When InAlP$_{2}$, P-4m2 phase, with 6.25% of P replaced by Si (1.4 × 10^21 cm^-3) (chemically ordered alloy, periodic neutral impurities, r2SCAN lattice of the undoped host, spin-orbit coupling neglected) is calculated with HSE06 on r2SCAN geometries (remark: not checked against measurements; its carriers are neither clearly free nor bound), the energy of the conduction valley at 0.21 of the way from Γ to Z relative to the band edge in the undoped host is 0.135 eV, the change upon doping in the energy offset from the CBM of the conduction valley at fractional position 0.21 on the path from Γ to Z is 0.016 eV, the undoped-host energy of the conduction-band valley at R measured from the conduction band minimum is 0.323 eV and the shift on doping of the R conduction valley relative to the conduction band minimum is 0.014 eV.